Simulation summary

PBEsol+DMFT gives Ti_Cr (8-fold site) in Cr4VTe8 (chromium vanadium telluride) (P-3m1) (1 out of 8) a long-time d-shell moment in the paramagnet (maximum over sites) of 3.217 Bohr magnetons and an instantaneous d-shell moment (maximum over sites) of 3.458 Bohr magnetons.

PBEsol+DMFT predicts that YMn2B2 (I4/mmm) has a long-time d-shell moment in the paramagnet (maximum over sites) of 0.863 Bohr magnetons, an instantaneous d-shell moment (maximum over sites) of 2.083 Bohr magnetons and a quasi-particle mass in units of the bare band mass of 2.132.

PBEsol+DMFT predicts that Ni9GeSb2 (P4/mmm) has a long-time d-shell moment in the paramagnet (maximum over sites) of 0.087 Bohr magnetons and an instantaneous d-shell moment (maximum over sites) of 1.014 Bohr magnetons.

PBEsol+DMFT predicts that LaRuNiAs2 (lanthanum ruthenium nickel arsenide) (P4/nmm) has a long-time d-shell moment in the paramagnet (maximum over sites) of 0.089 Bohr magnetons, an instantaneous d-shell moment (maximum over sites) of 1.478 Bohr magnetons and a quasi-particle mass in units of the bare band mass of 1.139.

PBEsol+DMFT predicts that intermetallic La3Rh2In3 (P-62m) has a long-time d-shell moment in the paramagnet (maximum over sites) of 0.000 Bohr magnetons, an instantaneous d-shell moment (maximum over sites) of 1.181 Bohr magnetons and a quasi-particle mass in units of the bare band mass of 1.028.

PBEsol+DMFT gives intermetallic TaNb3W4 (I4mm) a long-time d-shell moment in the paramagnet (maximum over sites) of 0.073 Bohr magnetons, an instantaneous d-shell moment (maximum over sites) of 1.718 Bohr magnetons and a quasi-particle mass in units of the bare band mass of 1.037.

PBEsol+DMFT gives intermetallic CoPdNi6 (Cmmm) a long-time d-shell moment in the paramagnet (maximum over sites) of 1.498 Bohr magnetons and an instantaneous d-shell moment (maximum over sites) of 1.839 Bohr magnetons.

PBEsol+DMFT gives Sc substituting for Nb in Ta2NbO6 (P42/mnm) (1 in 4) a long-time d-shell moment in the paramagnet (maximum over sites) of 0.382 Bohr magnetons and an instantaneous d-shell moment (maximum over sites) of 1.478 Bohr magnetons.

PBEsol+DMFT predicts that Co2LiGe (cobalt lithium germanide) (P4/mmm) has a long-time d-shell moment in the paramagnet (maximum over sites) of 0.164 Bohr magnetons, an instantaneous d-shell moment (maximum over sites) of 1.378 Bohr magnetons and a quasi-particle mass in units of the bare band mass of 1.503.

PBEsol+DMFT predicts that trirutile Ta2VO6 (remark: not the ground state) has a long-time d-shell moment in the paramagnet (maximum over sites) of 2.906 Bohr magnetons and an instantaneous d-shell moment (maximum over sites) of 3.001 Bohr magnetons.

PBEsol+DMFT predicts that the (010) surface of CuGeO3 (P21/c) (13.5 Å film) has a long-time d-shell moment in the paramagnet (maximum over sites) of 0.876 Bohr magnetons and an instantaneous d-shell moment (maximum over sites) of 0.950 Bohr magnetons.

PBEsol+DMFT gives the (100) face of YMn2Si2 (yttrium manganese silicide) (I4/mmm) (7.7 Å thick) a long-time d-shell moment in the paramagnet (maximum over sites) of 2.922 Bohr magnetons and an instantaneous d-shell moment (maximum over sites) of 3.196 Bohr magnetons.

PBEsol+DMFT gives intermetallic Ni3Fe5 (Cmmm) a long-time d-shell moment in the paramagnet (maximum over sites) of 1.797 Bohr magnetons and an instantaneous d-shell moment (maximum over sites) of 2.366 Bohr magnetons.

PBEsol+DMFT predicts that a neutral Zn vacancy in Y2ZnMnO6 (C2/m) (40-atom cell) has a long-time d-shell moment in the paramagnet (maximum over sites) of 2.853 Bohr magnetons and an instantaneous d-shell moment (maximum over sites) of 3.099 Bohr magnetons.

PBEsol+DMFT predicts that eta-Mn3N2 (I4/mmm) (remark: not the ground state) has a long-time d-shell moment in the paramagnet (maximum over sites) of 4.090 Bohr magnetons and an instantaneous d-shell moment (maximum over sites) of 4.211 Bohr magnetons.

PBEsol+DMFT gives Rb_Cs (5-fold site) in Cs3MnO3 (cesium manganese oxide) (P1) (1 out of 12) a long-time d-shell moment in the paramagnet (maximum over sites) of 3.844 Bohr magnetons and an instantaneous d-shell moment (maximum over sites) of 3.939 Bohr magnetons.

PBEsol+DMFT gives intermetallic NiCu3 (P-6m2) a long-time d-shell moment in the paramagnet (maximum over sites) of 0.184 Bohr magnetons, an instantaneous d-shell moment (maximum over sites) of 0.997 Bohr magnetons and a quasi-particle mass in units of the bare band mass of 1.577.

PBEsol+DMFT predicts that YMn3Al2Ga2O12 (C2/m) (remark: not the ground state) has a long-time d-shell moment in the paramagnet (maximum over sites) of 3.957 Bohr magnetons and an instantaneous d-shell moment (maximum over sites) of 4.034 Bohr magnetons.

PBEsol+DMFT gives Cd substituting for Li in LiFeTi2O6 (R3) (1 in 4) (remark: not the ground state) a long-time d-shell moment in the paramagnet (maximum over sites) of 4.703 Bohr magnetons and an instantaneous d-shell moment (maximum over sites) of 4.734 Bohr magnetons.

PBEsol+DMFT predicts that neutral Va_Ge in IrNi2Ge (iridium nickel germanide) (P4/mmm) (32 atoms/cell) has a long-time d-shell moment in the paramagnet (maximum over sites) of 0.193 Bohr magnetons and an instantaneous d-shell moment (maximum over sites) of 1.043 Bohr magnetons.

PBEsol+DMFT predicts that intermetallic Pd4Sn(100) surface (Fdd2) (7.2 Å thick) has a long-time d-shell moment in the paramagnet (maximum over sites) of 0.021 Bohr magnetons, an instantaneous d-shell moment (maximum over sites) of 0.662 Bohr magnetons and a quasi-particle mass in units of the bare band mass of 1.045.

PBEsol+DMFT predicts that Cu2SiGeO6 (Pmm2) has a long-time d-shell moment in the paramagnet (maximum over sites) of 0.856 Bohr magnetons and an instantaneous d-shell moment (maximum over sites) of 0.938 Bohr magnetons.

PBEsol+DMFT predicts that neutral Va_Sr (site 2 of 2) in Sr3HfNb2O9 (strontium hafnium niobium oxide) (P4/mmm) (30 atoms/cell) has a long-time d-shell moment in the paramagnet (maximum over sites) of 0.167 Bohr magnetons and an instantaneous d-shell moment (maximum over sites) of 1.422 Bohr magnetons.

PBEsol+DMFT predicts that MgAg2MnO4 (magnesium silver manganese oxide) (P2/m) has a long-time d-shell moment in the paramagnet (maximum over sites) of 3.001 Bohr magnetons and an instantaneous d-shell moment (maximum over sites) of 3.190 Bohr magnetons.

PBEsol+DMFT predicts that Hf2WTiTe8 (hafnium tungsten titanium telluride) (C2/m) has a long-time d-shell moment in the paramagnet (maximum over sites) of 0.101 Bohr magnetons, an instantaneous d-shell moment (maximum over sites) of 1.566 Bohr magnetons and a quasi-particle mass in units of the bare band mass of 1.028.

PBEsol+DMFT gives PdTe2 (P-3m1) a long-time d-shell moment in the paramagnet (maximum over sites) of 0.028 Bohr magnetons and an instantaneous d-shell moment (maximum over sites) of 0.816 Bohr magnetons.

PBEsol+DMFT gives S_O (site 1 of 2) in Mn3B2O6 (Pnnm) (1 out of 24) (remark: not the ground state) a long-time d-shell moment in the paramagnet (maximum over sites) of 4.884 Bohr magnetons and an instantaneous d-shell moment (maximum over sites) of 4.895 Bohr magnetons.

PBEsol+DMFT predicts that neutral Va_Ni (site 1 of 3) in Ni5O8 (nickel oxide) (C2/m) (26 atoms/cell) (remark: not the ground state) has a long-time d-shell moment in the paramagnet (maximum over sites) of 1.314 Bohr magnetons and an instantaneous d-shell moment (maximum over sites) of 1.639 Bohr magnetons.

PBEsol+DMFT gives neutral Va_Se (next to 3 Cr and 1 Cu) in CuCr5Se8 (copper chromium selenide) (I-4m2) (28 atoms/cell) a long-time d-shell moment in the paramagnet (maximum over sites) of 4.031 Bohr magnetons and an instantaneous d-shell moment (maximum over sites) of 4.165 Bohr magnetons.

PBEsol+DMFT predicts that intermetallic Hf3ZrCo4 (R-3m) has a long-time d-shell moment in the paramagnet (maximum over sites) of 0.548 Bohr magnetons and an instantaneous d-shell moment (maximum over sites) of 1.510 Bohr magnetons.

PBEsol+DMFT gives Cr6Rh5Pt (Immm) a long-time d-shell moment in the paramagnet (maximum over sites) of 0.936 Bohr magnetons, an instantaneous d-shell moment (maximum over sites) of 2.319 Bohr magnetons and a quasi-particle mass in units of the bare band mass of 1.775.

PBEsol+DMFT predicts that intermetallic Co2NiAl(100) surface (I-4m2) (3.6 Å thick) has a long-time d-shell moment in the paramagnet (maximum over sites) of 0.903 Bohr magnetons, an instantaneous d-shell moment (maximum over sites) of 1.615 Bohr magnetons and a quasi-particle mass in units of the bare band mass of 2.353.